Calculated properties

We ran DFT (r2SCAN) on Fr<sub>2</sub>Na<sub>3</sub>Cl<sub>5</sub> (C2/m, no. 12) and found that its static k value is 6.3.

We ran MACE-MPA-0+D3(BJ) (machine-learned potential) on Cs<sub>2</sub>BaMgI<sub>2</sub>Br<sub>4</sub> (I4/mmm, no. 139) and found that its cell volume per atom is 41.7 Å3/atom.

We ran hybrid DFT (HSE06) on NaIrTe2 (P63/mmc) (-1.5% biaxial strain in the (0001) plane) and found that its calculated E<sub>g</sub>^dir is 1.504 eV, its energy difference ΔE with respect to the unstrained lattice is 5.256 meV/atom and its half-trace of the in-plane stress tensor (compression negative) is -2.187 GPa.

When GeSc<sub>4</sub>STe<sub>6</sub> (P-3m1, no. 164) is calculated with rVV10, the formation enthalpy is -1.06 eV atom⁻¹.

We ran DFT-PBEsol on PoAlGaSe<sub>4</sub> (I-4, no. 82) and found that its calculated E<sub>g</sub>^dir is 1.721 eV.

When CsGaPH (P3m1, no. 156) is calculated with DFT-PBEsol, the formation enthalpy is -0.38 eV atom⁻¹.

When TaAgNi<sub>2</sub> (I4/mmm, no. 139) is calculated with DFT (LDA), the density of electronic states g(E) within roughly 0.2 eV on either side of the Fermi level is 0.958 states/eV per atom and the average v<sub>F</sub> is 2.390 10⁵ m/s.

We ran DFT (r2SCAN) on MoAl (Pm-3m, no. 221) and found that its cell volume per atom is 15.0 Å3/atom.

When MgPb<sub>2</sub>SnTe<sub>4</sub> (P2/m, no. 10) is calculated with PBEsol0, the calculated E<sub>g</sub>^dir is 1.209 eV.

We ran SCAN+rVV10 on Au3AsSe4 (P-43m) and found that its formation enthalpy is 0.10 eV atom⁻¹.

We ran hybrid DFT (HSE06) on Ba<sub>6</sub>NaCd<sub>2</sub>In<sub>3</sub> (Immm, no. 71) and found that its calculated band-gap energy is 0.00 eV.

When SrRu2O6 (P-31m) (+1.6% biaxial strain in the (10-10) plane) is calculated with DFT (r2SCAN), the cell volume per atom is 13.8 Å3/atom.

We ran hybrid DFT (HSE06) on alpha-B (R-3m) (+1.5% uniaxial strain along [11-20]) and found that its calculated band-gap energy is 2.24 eV. Experiment gives unstrained B (phase not stated) a band gap of 1.55 eV (298 K).

When La<sub>2</sub>Sc<sub>3</sub>P<sub>4</sub>As (Imm2, no. 44) is calculated with SCAN, the calculated band-gap energy is 0.00 eV.

When ordered AgAl<sub>0.5</sub>Ga<sub>0.5</sub>S<sub>1.5</sub>Te<sub>0.5</sub> (P1, no. 1) is calculated with DFT-PBEsol, the cell volume per atom is 22.8 Å3/atom.

When GeSi3 (R-3) (+1% biaxial strain in the (0001) plane) is calculated with Tersoff (force field), the cell volume per atom is 19.2 Å3/atom.

We ran DD-r2SCANH on Sn<sub>2</sub>HfSiO<sub>8</sub> (C2/m, no. 12) and found that its calculated band-gap energy is 5.49 eV.

We ran DFT (r2SCAN) on NiAg<sub>4</sub>Sn (C2/m, no. 12) and found that its density of electronic states g(E) within roughly 0.2 eV on either side of the Fermi level is 0.368 states/eV per atom.

We ran hybrid DFT (HSE06) on Sr<sub>3</sub>STe<sub>2</sub> (C2/m, no. 12) and found that its calculated band-gap energy is 2.44 eV.

We ran PET-OMAD-S (machine-learned potential) on Ba<sub>2</sub>AuBi (Fm-3m, no. 225) and found that its v<sub>L</sub> (polycrystal) is 2.535 km s⁻¹, its transverse acoustic velocity v<sub>T</sub> in polycrystalline form is 1.351 km s⁻¹ and its θ<sub>D</sub> from elastic constants is 137.7 K.

When 2H-Si<sub>0.5</sub>Ge<sub>0.5</sub> (+1.2% biaxial strain parallel to (0001)) is calculated with mBJ, the calculated E<sub>g</sub>^dir is 0.953 eV.

We ran DFT-PBEsol on La<sub>3</sub>SnO (Imm2, no. 44) and found that its lowest zone-center optical phonon frequency (negative if imaginary) is 44.23 cm⁻¹, its electron-phonon coupling strength λ is 0.780 and its mean free path of electrons at 300 K is 1.909 nm.

When Cu3InAl2 (P4/mmm) is calculated with hybrid DFT (HSE06), the formation enthalpy is -0.07 eV atom⁻¹.

We ran DFT-PBEsol on PbZnSe<sub>2</sub> (P6<sub>3</sub>mc, no. 186) and found that its CBM effective mass is 0.86 m_0.